triclinic AgGaS5Zn3 (P1), promethium incorporated on the silver sublattice (Pm_Ag), Wyck. 1a, frac. coords. 0 0 0
functional: r²SCAN with HSE06 band edges
remark: further charges may be stable; 4f levels left out
(+/2+) charge transition level above the VBM: 2.23 eV
(+/2+) charge transition level below the CBM: 0.62 eV
(0/+) charge transition level above the VBM: 2.33 eV
(0/+) charge transition level below the CBM: 0.53 eV

Zn2SnO4 (Cmmm), O vacancy, site 4j at 0 0.28 0.5
functional: DD-RSH-CAM
remark: further charges may be stable
(0/2+) charge transition level above the VBM: 2.84 eV
(0/2+) charge transition level below the CBM: 0.87 eV